Simulation summary

Ti8RhAl7N16 (P-1)
functional: r2SCAN
shear elastic modulus: 183 GPa
Young modulus: 449 GPa

Mo6CsTe7 (R-3)
functional: r2SCAN
shear elastic modulus: 10 GPa
Young modulus: 27 GPa

Mo3N2 (R-3m)
functional: r2SCAN
shear elastic modulus: 154 GPa
Young modulus: 401 GPa

Ru2AlGe (Fm-3m)
functional: r2SCAN
shear elastic modulus: 112 GPa
Young modulus: 289 GPa